Computed values

With ωB97X-D3(BJ), we obtain for gaseous InCpCl2 (name: dichloro(cyclopentadienyl)indium) a maximum Cl–In–Cp angle of 142 deg.